First-principles data

- Pb2Cl5F (space group I4mm): vdW-DF3-opt2 (remark: doubtful: it includes the strain energy of another functional's geometry) mixing energy relative to PbF$_3$ and PbCl$_3$ in the Fm-3m structure -13.40 meV per atom
- tetragonal PbCl$_2$F (space group I4/mmm): vdW-DF (remark: doubtful: the cell and its end members may not have kept one structure) mixing energy relative to PbF$_3$ and PbCl$_3$ in the Fm-3m structure -24.33 meV per atom
- Pb2ClF5 (space group I4mm): DFT-PBEsol (remark: doubtful: the cell and its end members may not have kept one structure) mixing energy relative to PbF$_3$ and PbCl$_3$ in the Fm-3m structure -1.455 meV per atom